Computed values

Formula & Space group & System & Method & Electronic DOS in a window of about ±0.4 eV centered on the Fermi energy [states/eV per atom] \\
\hline
YAuSi & Pnma & neutral Si on the Au site (Si_Au), 24-atom cell & GGA-PBEsol & 0.436 \\